Simulation summary

Formula & Space group & System & Method & Remark & Substitution energy [eV] \\
\hline
B4P3N & P-43m, no. 215 & O_P, substitution level 1/12 & DFT-PBE & - & -0.06 \\
Zr2CN & P4/mmm, no. 123 & O_C, substitution level 1/8 & DFT (r2SCAN) & doubtful & -3.54 \\
Ga3As2Sb & I-4m2, no. 119 & In_Ga (next to 4 As), substitution level 1/15 & DFT-PBE & - & 0.17 \\
ordered Ga0.2Al0.8P & Cm, no. 8 & Si_Al (site 1 of 2), substitution level 1/12 & revPBE & doubtful: it includes the strain energy of another functional's geometry & 1.88 \\
4H-NbSe2 & P-6m2 & I substituting for Se (site 2 of 4), 1 in 24 & PBE+D3(BJ) & - & -0.14 \\
gray selenium (Se) & - & Sb_Se, substitution level 1/27 & PET-OMat-S (machine-learned potential) & doubtful: it includes the strain energy of another functional's geometry & -0.26 \\
ordered Al0.2Sc0.8N & I4/m, no. 87 & S_N (next to 2 Al and 4 Sc), substitution level 1/15 & DFT-PBEsol & - & 1.14 \\
intermetallic ZrNi5 & F-43m, no. 216 & Co_Ni (16-fold site), substitution level 1/20 & DFT (LDA) & - & 0.51 \\
SrTiO3 & P4/mmm & La substituting for Sr, under +1% of biaxial strain in the (001) plane, 1 in 6 & SevenNet-0 (machine-learned potential) & - & -1.07 \\
SbNiO3 & R3, no. 146 & Cl_O (site 2 of 2), substitution level 1/24 & DFT (r2SCAN) & doubtful: it includes the strain energy of another functional's geometry & 2.82 \\
ordered As2Se0.5S0.5 & P3m1, no. 156 & I_Se (site 2 of 2), substitution level 1/6 & DFT-PBEsol & doubtful: it includes the strain energy of another functional's geometry & -0.49 \\
Sn2PbSi & P21/m & Sb substituting for Pb, 1 in 8 & DFT (r2SCAN) & doubtful & -0.09 \\
Si7C & P-43m, no. 215 & N_Si (next to 1 C), substitution level 1/28 & DFT (r2SCAN) & doubtful & -1.27 \\
strontium bismuth oxide (SrBi2O6) & P-31m, no. 162 & Cl_O, substitution level 1/18 & DFT (r2SCAN) & doubtful: it includes the strain energy of another functional's geometry & 0.87 \\
TiSiC2 & P3m1, no. 156 & Fe_Si (site 4 of 4), substitution level 1/12 & DFT (r2SCAN) & - & 2.86 \\
NaSnP & Cmc21 & Si substituting for P, under +1% of biaxial strain in the (10-10) plane (on the ordered crystal's own axes), 1 in 8 & SCAN & doubtful: it includes the strain energy of another functional's geometry & 1.75 \\
Nb6AsP5 & C2, no. 5 & Zr_Nb (site 4 of 4), substitution level 1/30 & DFT (r2SCAN) & - & -0.35 \\
ordered In0.5Al0.5As0.5Sb0.5 & P3m1, no. 156 & Pb_In, substitution level 1/9 & SevenNet-l3i5 (machine-learned potential) & - & 0.63 \\
Cd5Se4Te & Cm & Ag substituting for Cd (next to 4 Se), 1 in 15 & DFT-PBEsol & - & 1.60 \\
ordered Ge0.25Si0.75 & R-3, no. 148 & Sb_Ge, substitution level 1/8 & PET-MAD-S 1.6 (machine-learned potential) & - & 0.35 \\
SiC7 & P-42m & B substituting for C (site 1 of 3), under +0.8% of biaxial strain in the (001) plane, 1 in 28 & PET-OMat-S (machine-learned potential) & - & 0.33 \\
cubic La2O3 & - & Y_La (site 2 of 2), substitution level 1/16 & r²SCAN+D3(BJ) & - & -0.34 \\
PtPdSi2 & P21/m & In substituting for Si (site 1 of 2), under -3% of biaxial strain in the (010) plane (on the ordered crystal's own axes), 1 in 16 & DFT-PBEsol & - & 0.66 \\
Hf3C2N & C2/m & Nb substituting for Hf (site 1 of 2), 1 in 15 & PET-OMat-S (machine-learned potential) & - & 1.26 \\